{"formula": "Sn₃Te₂Se", "sg": "Cm", "xc": "HSE06", "calculated E_gap [eV]": 0.20}
{"formula": "KInSe", "sg": "Pmn2₁", "xc": "DD-r2SCANH with spin-orbit coupling", "calculated E_gap [eV]": 1.96}
{"formula": "SrIr2O7", "sg": "Imma", "xc": "HSE06", "calculated E_gap [eV]": 0.00}
{"formula": "Pd₂P₃S", "sg": "C2/c", "xc": "HSE06", "calculated E_gap [eV]": 1.48}
{"formula": "CsAu₄Ga₄", "sg": "I4/m", "xc": "r2SCAN", "calculated E_gap [eV]": 0.00}
{"formula": "ScZrTiB₆", "sg": "P-6m2", "xc": "r2SCAN", "calculated E_gap [eV]": 0.00}
{"formula": "CdAlSbSe", "sg": "Pmn21", "xc": "HSE06", "calculated E_gap [eV]": 1.48}
{"formula": "Ti₃O₄(TeO₃)₂", "sg": "P-1", "xc": "HSE06", "calculated E_gap [eV]": 3.86}
{"formula": "NaBi(CO₃)₂", "sg": "Pmc2₁", "xc": "HSE06", "calculated E_gap [eV]": 5.09}
{"formula": "Sr4RuO6", "sg": "R-3c", "xc": "HSE06", "calculated E_gap [eV]": 1.94}
{"formula": "ordered K₀.₅Na₀.₅Sn₀.₅Si₁.₅As₃", "sg": "P-1", "xc": "r2SCAN", "calculated E_gap [eV]": 1.17}
{"formula": "ErMgHg₂", "sg": "Fm-3m", "xc": "LDA", "remark": "4f levels left out", "calculated E_gap [eV]": 0.00}
{"formula": "LaYGa₂O₆", "sg": "R3", "xc": "G0W0 with spin-orbit coupling", "calculated E_gap [eV]": 6.10}
{"formula": "Cd₂AuInTe₄", "sg": "Pmn2₁", "xc": "HSE06", "calculated E_gap [eV]": 0.82}
{"formula": "Ge₂ON₂", "sg": "Imm2", "xc": "HSE06", "calculated E_gap [eV]": 4.25}
{"formula": "InSb₂O₆", "sg": "P4₂/mnm", "xc": "r2SCAN+rVV10", "calculated E_gap [eV]": 0.00}
{"formula": "Ba3BiN", "sg": "P63/mmc", "xc": "HSE06", "calculated E_gap [eV]": 1.41}
{"formula": "Sb₂OSe₂", "sg": "C2/m", "xc": "r2SCAN+rVV10", "calculated E_gap [eV]": 1.08}
{"formula": "Rb2BaGeTe4", "sg": "P212121", "xc": "HSE06", "calculated E_gap [eV]": 1.87}
{"formula": "BaCu₂O₄", "sg": "Cmmm", "xc": "HSE06", "calculated E_gap [eV]": 2.65}
{"formula": "pyrochlore-type tungstic oxide", "experiment": "WO3 (P21/c): band gap = 2.8 eV (approximate)", "xc": "HSE06", "calculated E_gap [eV]": 3.90}
{"formula": "ferroelectric SBT", "experiment": "band gap = 3.94 eV (photoconductivity)", "xc": "HSE06", "calculated E_gap [eV]": 3.78}
{"formula": "TbCoC₂", "sg": "Amm2", "xc": "r2SCAN", "remark": "4f levels left out", "calculated E_gap [eV]": 0.00}
{"formula": "Hg₂O (mercurous oxide)", "sg": "Cm", "xc": "HSE06", "calculated E_gap [eV]": 0.00}